Computed values

## wolfram, under biaxial strain of -3% in the (001) plane
GFN1-xTB (tight binding) results
energy relative to the unstrained cell: 41.70 meV/atom
mean in-plane stress, positive in tension: -13.09 GPa

## wurtzite zinc(II) selenide
rSCAN results
energy relative to the zinc blende structure: 4.62 meV/atom

## delafossite LaCuO2 (R-3m)
r2SCAN+D3(BJ) results
remark: doubtful
hole mass (harmonic mean over directions): 2.011 m_e

## ε-Ti2N (P42/mnm), +1.6% uniaxial strain along [110]
CHGNet 0.3.0 (machine-learned potential) results
energy relative to the unstrained cell: 1.994 meV/atom
uniaxial stress, positive in tension: 3.113 GPa

## matlockite-type CaFCl, under biaxial strain of -1.5% in the (001) plane
optB88-vdW results
energy relative to the unstrained cell: 2.296 meV/atom
mean in-plane stress, positive in tension: -1.476 GPa

## half-Heusler LiAlSi, at a pressure of 7.5 GPa
HSE06 results
computed band gap: 0.53 eV

## β-sodium azide
PET-OMAD-S (machine-learned potential) results
elastic constant C11: 30.89 GPa
elastic constant C12: 11.40 GPa
elastic constant C13: 20.38 GPa
elastic constant C33: 88.29 GPa
elastic constant C44: -3.42 GPa

## TiTaNb2C4 (P4/mmm)
MACE-MPA-0 (machine-learned potential) results
elastic constant C44: 171.7 GPa
Poisson's ratio (Hill average): 0.242
longitudinal speed of sound in a polycrystal: 8.289 km/s
transverse speed of sound in a polycrystal: 4.836 km/s
elastic Debye temperature: 717.0 K

## gallium(III) arsenide, under biaxial strain of -1.5% in the (111) plane
PBEsol results
lattice constant a: 5.648 Å
density: 5.335 g/cm³
mean distance to the nearest neighbour: 2.441 Å
shortest distance from Ga to its first shell of neighbours: 2.441 Å
longest distance from Ga to its first shell of neighbours: 2.461 Å
strain normal to the (111) plane: 0.767 %
lab value: unstrained GaAs (F-43m): a = 5.653 Å (300 K, bulk); unstrained GaAs (zincblende, F-43m): density 5.32 g/cm³ (300 K)

## GaAl2PN2 (Cm)
r2SCAN results
hole mass (harmonic mean over directions): 0.378 m_e

## hcp lanthanum metal (P6_3/mmc)
WC results
remark: doubtful
mean Fermi velocity: 2.917 10⁵ m/s

## yttrium scandium gallium nitride YSc2GaN4 (Cmmm)
PBEsol results
transverse speed of sound in a polycrystal: 4.542 km/s
elastic Debye temperature: 664.5 K